Calculated properties

r2SCAN-D4//ωB97X-D3(BJ) gives the gas-phase dissociative ionization e⁻ + YEt2(NH2) → YEt(NH2) + C2H5⁺ + 2 e⁻ (remark: not checked against measurements) a thermochemical threshold energy at 0 K of 10.83 eV.
ωB97M-V//ωB97X-D3(BJ) predicts that the gas-phase dissociative ionization e⁻ + Si(NMe2)(OMe)3 → Si(OMe)3 + NMe2⁺ (rearranged) + 2 e⁻ (remark: not checked against measurements) has a thermochemical threshold energy at 0 K of 10.21 eV.